Simulation summary

Mg2Se3S in R-3 by SCAN => magnetic moment 0.00 μB/atom
ZrW2O8 in P213 by HSE06 => magnetic moment 0.00 μB/atom
cubic AlWMn2 in Fm-3m by r2SCAN => magnetic moment 1.29 μB/atom
CaHf2SnS6 in C2/m by r2SCAN+rVV10 => magnetic moment 0.00 μB/atom
trigonal CrIn2Te4 in P-3m1 by r2SCAN+rVV10 (remark: the magnetic order is undecided) => magnetic moment 0.56 μB/atom
monoclinic W3O12S in P2_1/c by HSE06+D3 => magnetic moment 0.00 μB/atom
trigonal Tl31InP16O56 in P3 by r2SCAN => magnetic moment 0.00 μB/atom
LiInI3 in R-3 by optB88-vdW => magnetic moment 0.00 μB/atom
ReOsAlSi2 in I4mm by r2SCAN => magnetic moment 0.00 μB/atom
monoclinic V2GaBa2O9 in P2_1/m by r2SCAN+U => magnetic moment 0.00 μB/atom
monoclinic NH4Mo6S12·3NH3 in Pm by r2SCAN+rVV10 => magnetic moment 0.00 μB/atom
α-Gd by r2SCAN => magnetic moment 7.93 μB/atom [lab value: saturation moment per atom 7.55 μB (magnetization)]